Computed values

When Si migration by the vacancy mechanism in TaN (space group P-6m2) (on Ta's site, paired with a vacancy of Ta, rich limits set by the pure elements or spontaneous vacancies, ignoring other compounds) is calculated with PBEsol on r2SCAN geometries (remark: the same calculation in r2SCAN missed its lab check; a structure wasn't relaxed in its final electronic state; diffusion in real samples may be far faster), the activation energy of diffusion with equilibrium vacancies, Ta-rich is 6.44 eV and the activation energy of diffusion with equilibrium vacancies, N-rich is 3.77 eV. We ran binary-encounter-Bethe (BEB) theory on Hartree-Fock orbitals with an ωB97M-V threshold on gaseous Ir(CO)(N2) (name: carbonyl(dinitrogen)iridium) (remark: not checked against measurements; Hartree-Fock's electronic state may differ from DFT's) and found that its maximum total electron-impact ionization cross section is 11.4 Å² and its electron energy at the peak of the ionisation cross section is 82 eV. When Sc-for-Al substitution at the CSL interface of Al₃Sc(111) and WC-type TaN(0001) (Ta-terminated) (1:4 surface-cell coincidence at 0° rotation, TaN strained by -1.6% and -1.6%, one antisite atom per 0.87 nm²) is calculated with RPBE (remark: the same calculation in r2SCAN missed its lab check; an idealized interface, with no sites tried inside the TaN; the conductor would break within itself first), the Rice–Wang ΔW_sep per antisite atom, antisite on the Al₃Sc fracture surface (negative = embrittling) is -0.59 eV. When the unimolecular decomposition of the free AlH₂(OH₂) cation to H + AlH(OH₂)⁺ is calculated with ωB97M-V//ωB97X-D3(BJ) (remark: not checked against measurements), the dissociation energy (T = 0 K) is 3.57 eV. We ran r2SCAN+rVV10 on the reaction P=O + H2O → P(OH)-OH of one molecule with one P=O bond in borophosphosilicate glass with three B and two P to 14 Si (modelled as Si28B6P4O75) (at one 1.45 Å bond picked for a low transition state, with the attacked P bonded to 4 O, and the double bond's O to 1 P, before the molecule comes) (remark: the glass is a bond-switching model) and found that its Bader atomic charge Q of the attacked phosphorus centre is 3.77 e and its Bader net atomic charge q(O) of the double-bond oxygen is -1.47 e. When Ga on Hf's site in HfZrO4 (space group P21) (an ordered alloy) is calculated with r2SCAN with HSE06 band edges (remark: this method missed its lab check on levels), the zero-phonon line (ZPL) for electron capture at q = 0 is 4.78 eV, the reorganisation energy λ for electron capture by a centre of charge 0 is 1.15 eV, the average phonon energy ⟨ħω⟩ for electron trapping at a defect of charge 0 is 52 meV, the Huang–Rhys factor S (lower bound, electron capture, q = 0) is 22.2, the classical nonradiative multiphonon (NMP) barrier for electron capture in charge state 0 is 2.87 eV and the PL band width W(300 K) for electron capture by the 0 state is 0.66 eV. When the reaction SiH3CH3(g) + H* → SiH2CH3* + H2(g) (exchange with a surface group; the two bonds swap partners) at a surface Ge atom next to Si on Si(001)-(2×1):H (A_cell = 2.36 nm²) is calculated with rev-vdW-DF2//r2SCAN+rVV10 (remark: not checked against measurements; a state may be no true minimum), the energy of reaction with all products still adsorbed, relative to the isolated reactants is -0.44 eV and the gaseous product desorption energy is 0.03 eV. When random vacancies on the Mo sublattice of molybdenum silicide (Mo₅Si₃) (space group I4/mcm) (6.2 defects per 100 lattice sites, i.e. 10% of the Mo sublattice) is calculated with DFT-PBEsol, the N(EF) is 0.61 states/(eV atom). When the Ge–O cleavage reaction of Ge(OH)₃-OH with HF₂⁻ (solvent: water) (with 3 extra explicit water molecules and 1 M etchant, via an associative route) is calculated with ωB97M-V/SMD//B3LYP-D4 (remark: this method missed its lab check), the ΔEel(separated reactants → product complex) is -94.1 kJ mol⁻¹. When interstitial iron (Feᵢ) in Si (charge 0, spin 1, about Td symmetry, nucleus: Si with 4 Si at 2.35 to 2.36 Å, 4.72 Å from the atom with the most spin, mean of 4 alike) is calculated with r2SCAN on HSE06 geometries, the ∫(ρ↑ − ρ↓) dV over the atom's Voronoi cell is -0.005 electrons. We ran DLPNO-CCSD(T)/CBS//B3LYP-D4 plus ωB97M-V/SMD solvation with no outer waters on Cl⁻ coordination to aqueous [AuCl(H₂O)₃]²⁺ forming [AuCl₂(H₂O)₂]⁺ and releasing H₂O (remark: the same calculation in ωB97M-V/SMD missed its lab check; the method's mean absolute error on like measurements is 9.5 log units) and found that its log₁₀ K_bind (25 °C) is 27.7. When an O atom (bonded to 4 Zn; 3.29 Å from the defect) at interstitial H (charge -1; as H on metal; nearest metals Zn at 1.7 Å, In at 1.9 Å, Zn at 2.5 Å, In at 2.9 Å and Zn at 3.2 Å) in amorphous InGaZnO_x (In/Ga/Zn molar ratio 1/1/4) is calculated with DFT-r2SCAN (remark: not checked against measurements; a learned potential made the glass; usually not the lowest form at this charge; without the cell's charged background, about 0.2 eV higher per unit of positive charge; with the core hole its sign may differ), the initial-state O 1s core-level shift (CLS) from the mean O binding energy in the defect-free film is 0.13 eV and the change in the atom's initial-state O 1s binding energy on introducing the defect is 0.21 eV. We ran PBEsol ΔSCF on r2SCAN geometries on C on N's site next to Mg on Si's site in beta-Si3N4 (space group P63/m) (charge -1, on the N site with 3 Si at 1.73 Å, atom: Mg with 3 N at 1.93 to 1.94 Å and 1 C at 2.10 Å, part of the defect) (remark: such values missed their lab check, which had only other elements; the frozen core may make Mg's shifts 10 to 20% too large) and found that its Mg 2p core-level binding energy shift relative to substitutional Mg on the Si site in charge state -2 is 0.43 eV. We ran r2SCAN+rVV10 on the reaction Mo(PhEt)2 → Mo(PhEt)* + PhEt* (Mo(PhEt)2 = bis(ethylbenzene)molybdenum) at a full inhibitor layer of 3-hexyne (bound by hexyne → C6H9* + ½ H2; 2.8 per nm²), less one molecule per cell, on bare TiN(100) slab (in-plane cell area 1.78 nm²) (remark: not checked against measurements; from a constrained structure, not a true saddle; the inhibitors move aside, over an unknown barrier) and found that its activation energy Ea referenced to the adsorbed state is 1.79 eV. We ran B2GP-PLYP-D3(BJ)//ωB97X-D3(BJ) on the gas-phase dissociative electron attachment e⁻ + Ru(C2H4)(CO) → Ru(CO)⁻ + C2H4 (remark: not checked against measurements; a ground state's spin is unsure; spin-contaminated) and found that its Eth (thermochemical, 0 K) is 0.65 eV. When the gas-phase dissociative electron attachment e⁻ + Al(OiPr)2 → Al(OiPr) + OiPr⁻ is calculated with ωB97M-V//ωB97X-D3(BJ) (remark: not checked against measurements), the Eth (thermochemical, 0 K) is 0.85 eV.